First-principles data

| Crystal | System | Theory | Remark | 0/-2 trap level above the valence band edge of amorphous InGaZnO4 [eV] |
|---|---|---|---|---|
| zinc substituting for silicon near the interface of amorphous SiO2 on amorphous InGaZnO4 | distance to interface 2 = 0.8 Å, in a-SiO2, O coordination number 4 | HISS | one site in one model; includes a wider rearrangement of the stack; involves a charge at which the stack's own anions bond to each other; not converged with the cell's size; the same calculation in HSE06 missed its lab check | 2.34 |